| Formula | Space group | System | Method | Remark | Result |
|---|---|---|---|---|---|
| Ag8Ga7BO16 | C2/m, monoclinic | - | r2SCANh | - | formation energy -1.33 eV atom⁻¹ |
| Rh4Sb3Te5 | R3, rhombohedral | - | r2SCAN meta-GGA | - | shear modulus μ 65 GPa; E 164 GPa |
| KSnAs | P63mc, hexagonal | (10-11)-oriented surface | r2SCAN+rVV10 | may be polar | surface formation energy 0.63 J/m^2 |
| CdAlAsSe | R3m, rhombohedral | - | r2SCAN meta-GGA | - | volume 25.4 Å3/atom |
| Ag8Hg3Ge4WO16 | P1, triclinic | (1-10)-oriented surface | r2SCAN meta-GGA | perhaps lowered by a distortion | surface formation energy 0.20 J/m^2 |
| BaThO3 | Pnma, orthorhombic | - | r2SCAN meta-GGA | - | bulk modulus B_0 117 GPa |
| ordered MgSn0.5Ge0.5N2 | Pmn21, orthorhombic | lithium in an interstitial position | the study of a defect (r2SCAN, against HSE06's band edges) | - | E_form (mid-gap Fermi level, growth conditions favoring the defect) 0.40 eV; interstitial E_f at E_F = E_g/2 (elemental chemical potential) -0.32 eV |
| Zr5Ti7O24 | Pc, monoclinic | - | r2SCAN+rVV10 | - | formation energy -3.55 eV atom⁻¹ |
| Mg3PON3 | Pmn21, orthorhombic | - | r2SCAN+rVV10 | - | density ρ 3.04 g cm⁻³; formation energy with respect to competing phases 81 meV/atom; crystal binding energy relative to isolated atoms 4.84 eV atom⁻¹ |
| GaPb2Sb | I-42d, tetragonal | (101)-oriented surface | GGA-PBEsol | - | surface formation energy 0.38 J/m^2 |
| Sm2Rh3Ge | R-3m, rhombohedral | (11-23)-oriented surface | r2SCAN meta-GGA | - | surface formation energy 1.50 J/m^2 |
| Pd2Sb3Te | P-3m1, trigonal | - | r2SCAN+rVV10 | - | formation energy -0.26 eV atom⁻¹ |